Computed values

## trigonal ordered Sn0.25Si0.75 (P3m1), -2% uniaxial strain along [0001]
PET-OMat-S (machine-learned potential) results
strain energy E_s: 4.302 meV/atom
uniaxial normal stress (compression negative): -2.933 GPa